Simulation summary

Crystal & Symmetry & Case & Functional & Remark & Mean electron mass [m_e] \\
\hline
SnSi5Ge6 & Cm & +0.5% uniaxial strain along [010] & rev-vdW-DF2 & - & 0.28 \\
Bi₂InGaO₆ (bismuth indium gallium oxide) & #187 & - & PBEsol & - & 0.38 \\
WMo₃Te₈ (tungsten molybdenum telluride) & #25 & - & GLLB-SC & doubtful & 0.50 \\
TiWO₅ (titanium tungsten oxide) & #31 & - & PBE & - & 0.75 \\
berlinite AlPO₄ & - & at 10 GPa & RPBE & - & 0.48 \\
ScAl₃O₆ (scandium aluminum oxide) & #148 & - & PBEsol & - & 2.86 \\
Sn4S7Se & Cm & +3% biaxial strain in the (100) plane & PBE+D3(BJ) & doubtful & 0.39 \\
cubic RbPbBr3 & Pm-3m & - & r2SCAN & - & 0.22 \\
BaSrHfTiO6 & Pmmm & - & r2SCAN & - & 0.71 \\
ScZnInO4 & R3m & - & PBEsol+U & - & 0.34 \\
Sc₂Se₂Te & - & atomically thin sheet, +0.75% biaxial strain in its plane & PBE & - & 0.58 \\
BaTiO₂S & #6 & -2.4% uniaxial strain along [010], other dimensions held & PBE & doubtful & 1.13 \\
Al2SeS & - & sheet, on the lattice of Ga2SeS & r2SCAN & - & 0.52 \\
SnSi₇C₈ & #156 & - & PBEsol & - & 0.38 \\
AgAlO₂ (silver aluminum oxide) & #194 & +1.5% biaxial strain in the (0001) plane & PBEsol+D3(BJ) & - & 0.50 \\
GeSi₂O₆ & #5 & -3% uniaxial strain along [100] & PBE & - & 0.54 \\